LaNiO2(O2) (P-1)
functional: r²SCAN+U
net magnetic moment: 0.00 μB per atom

LiCu₈ (No. 2)
functional: DFT (r2SCAN)
ratio of the second-greatest to the greatest of the three principal plasma energies: 0.98
share of sunlight that a flat surface absorbs: 19 %
plasmonic quality −ε1/ε2 at 1064 nm: 4.90
reflectance at 1064 nm: 95 %
contrast of the reflectance between polarisations at 1064 nm: 1 points